First-principles data

formula	symmetry	system	theory	remark	magnetic moment per atom [μB per atom]
hexagonal Fe$_3$Ge(0001) slab	P6$_3$/mmc, No. 194	6.1 Å thick layer	LDA	-	1.33
Fe2O3	R-3c	(10-11) surface, 5.8 Å film	vdW-DF-C09	-	0.78
ZnTi	-	(110) thin film, approx. thickness 9 Å, Al instead of the outermost Zn	PBE	-	0.18
CoFe	R-3m	(10-10) surface, 4.3 Å film	PBEsol	doubtful	2.19
hexagonal Co$_3$Si$_2$(11$\bar{2}$0) slab	P$\bar{6}$m2, No. 187	3.8 Å thick layer	PBEsol	-	0.36
face-centered cubic cobalt(110) slab	-	6.2 Å thick layer	PBE	-	1.73
W3Mn	R-3m	-	LDA	-	0.28
hexagonal close-packed nickel(10$\bar{1}$0) slab	-	12.9 Å thick layer	PBE	-	0.65
NiFe	C2/m	(100) surface, 8.2 Å film	PBE	-	1.70
orthorhombic Sn$_2$CdMnCu$_4$S$_8$	Amm2, No. 38	-	LDA	-	0.29
hexagonal CuCo(11$\bar{2}$0) slab	P$\bar{6}$m2, No. 187	6.1 Å thick layer	PBE	-	0.84
monoclinic NiPbI$_4$	C2/m, No. 12	nanosheet, number of layers: 2	rev-vdW-DF2	-	0.33
Sn2RhVTe6	-	sheet	PBE	-	0.20